At the LAK on r2SCAN geometries level, an O atom (bonded to 3 In; 3.54 Å from the defect) at an O vacancy holding one H (charge +1; as H on metal; the missing O was bonded to 2 In and 1 Zn; nearest metals In at 2.1 Å, Zn at 2.5 Å, In at 2.6 Å, Zn at 2.9 Å and Zn at 3.7 Å) in low-density a-InGaZnO₄ model with ρ = 4.75 g·cm⁻³ (remark: such values missed their lab check; a learned potential made the glass) shows a ¹⁷O quadrupole coupling constant (C_Q) of 5.16 MHz.
According to HSE06 on r2SCAN geometries, an O atom (bonded to 2 In and 2 Zn; 3.27 Å from the defect) at an O vacancy holding one H (charge -1; as H on metal; the missing O was bonded to 3 In and 1 Zn; nearest metals Zn at 1.9 Å, In at 2.2 Å, In at 2.2 Å, In at 2.8 Å and Zn at 3.5 Å) in amorphous multicomponent oxide with In, Ga and Zn cations in a mole ratio of 2:1:1 (remark: such values missed their lab check; a learned potential made the glass; it may ionize in a larger cell; metals trap two of the electrons, and in HSE06 such forms are almost never as stable as charge +1) has a ¹⁷O quadrupole coupling constant (C_Q) of -2.34 MHz.